DFT results

antiperovskite Sr3GeO(001) surface (space group #62), thickness t = 7.1 Å by r²SCAN (remark: doubtful: the cell's symmetry or starting geometry may have kept it from a lower structure) → E_surf 0.6 J/m²
Hf3Cu4Si2 (hafnium copper silicide) (space group #189), (10-10) surface, thickness t = 5.4 Å by r²SCAN+SOC (remark: doubtful: it includes the strain energy of another functional's geometry) → E_surf 2.4 J/m²
Sr4PbSe5 (strontium lead selenide) (space group #87), (100) surface, thickness t = 14.7 Å by SevenNet-l3i5 (machine-learned potential) → E_surf 0.4 J/m²
CsRbPdSe2 (cesium rubidium palladium selenide) (space group #44), (100) surface, thickness t = 7.6 Å by PET-OMat-S+D3(BJ) (machine-learned potential) → E_surf 0.7 J/m²
InSnBr3 (indium tin bromide) (space group #148), (10-11) surface, thickness t = 12.8 Å by HSE06 (remark: doubtful: it includes the strain energy of another functional's geometry) → E_surf 0.1 J/m²
Ni-Cu-Al compound Ni4CuAl3 (space group #123), (110) surface, thickness t = 6.1 Å by HSE06 (remark: doubtful: it includes the strain energy of another functional's geometry) → E_surf 1.7 J/m²
Sr5S4Se (space group C2/m), (100) surface, 18.4 Å film by r²SCAN → E_surf 1.2 J/m²
Hg2Zn2STe3(010) surface (space group #8), thickness t = 4.3 Å by PBEsol → E_surf 0.2 J/m²
BaMgY2O5 (barium magnesium yttrium oxide) (space group #71), (100) surface, thickness t = 7.5 Å by PBEsol → E_surf 1.2 J/m²
Sc-Ni-Ga compound Sc3Ni2Ga (space group #123), (101) surface, thickness t = 12.0 Å by HISS (remark: doubtful: it includes the strain energy of another functional's geometry) → E_surf 1.6 J/m²
MgB4 (magnesium tetraboride) (space group #62), (001) surface, thickness t = 14.8 Å by PET-MAD-S 1.6 (machine-learned potential) → E_surf 2.3 J/m²
AlB2-type tantalum diboride(10-11) surface, thickness t = 16.6 Å by r²SCAN+SOC → E_surf 1.5 J/m²
Ti-Cu compound TiCu2 (space group #194), (10-10) surface, thickness t = 12.5 Å by HSE06 (remark: doubtful: it includes the strain energy of another functional's geometry) → E_surf 1.7 J/m²
Cu-Zn-Bi compound CuZnBi (space group #216), (110) surface, thickness t = 10.9 Å by r²SCAN → E_surf 0.6 J/m²
Rh-Co-Pt compound RhCoPt2 (space group #166), (11-20) surface, thickness t = 9.4 Å by r²SCAN (remark: doubtful) → E_surf 2.2 J/m²
Mg3ZnO4 (magnesium zinc oxide) (space group #129), (100) surface, thickness t = 7.5 Å by PBEsol+D3(BJ) (remark: doubtful: it includes the strain energy of another functional's geometry) → E_surf 2.9 J/m²
Sr-Ca compound Sr3Ca5 (space group #166), (11-20) surface, thickness t = 10.0 Å by PBEsol → E_surf 0.5 J/m²
Co-Zn-Al compound Co4ZnAl5 (space group #123), (110) surface, thickness t = 4.0 Å by r²SCAN → E_surf 2.1 J/m²
RaTe (radium telluride) (space group #225), (110) surface, thickness t = 12.6 Å by LAK (remark: doubtful: it includes the strain energy of another functional's geometry) → E_surf 0.5 J/m²
CaRu4Sn6 (space group I-42m), (001) surface, 4.9 Å film by r²SCAN+SOC → E_surf 1.4 J/m²
CaBiO2I(100) surface (space group #107), thickness t = 9.9 Å by HISS+SOC (remark: doubtful: it includes the strain energy of another functional's geometry) → E_surf 0.7 J/m²
Ti-Nb-Pd-Zn compound TiNbPdZn (space group #99), (110) surface, thickness t = 4.0 Å by PBEsol → E_surf 1.9 J/m²
Ge2Si2C(010) surface (space group #8), thickness t = 5.4 Å by r²SCAN+rVV10 → E_surf 1.6 J/m²
ScNiP (scandium nickel phosphide) (space group #62), (100) surface, thickness t = 12.5 Å by OFR2 (remark: doubtful: it includes the strain energy of another functional's geometry) → E_surf 2.2 J/m²
NaAg2Cl3 (sodium silver chloride) (space group #139), (100) surface, thickness t = 3.9 Å by PBEsol → E_surf 0.3 J/m²
Fe-Pd-Zn compound FePd6Zn5 (space group #12), (100) surface, thickness t = 6.5 Å by r²SCAN → E_surf 1.3 J/m²
Mg-Cu-Zn compound MgCu2Zn4 (space group #139), (100) surface, thickness t = 9.5 Å by PET-OMat-S (machine-learned potential) → E_surf 1.1 J/m²
Pt-Au compound PtAu2 (space group #164), (11-20) surface, thickness t = 7.1 Å by r²SCAN → E_surf 1.4 J/m²
ZrMoGe (zirconium molybdenum germanide) (space group #62), (010) surface, thickness t = 5.3 Å by PET-MAD-S 1.6 (machine-learned potential) → E_surf 2.4 J/m²
La2SbTe3(100) surface (space group #129), thickness t = 8.8 Å by PBEsol → E_surf 0.7 J/m²
V-Mo-Rh compound V3Mo2Rh (space group #123), (101) surface, thickness t = 8.6 Å by HSE06 (remark: doubtful: it includes the strain energy of another functional's geometry) → E_surf 3.0 J/m²
MgS2 (magnesium sulfide) (space group #205), (001) surface, thickness t = 9.1 Å by LAK (remark: doubtful: it includes the strain energy of another functional's geometry) → E_surf 0.5 J/m²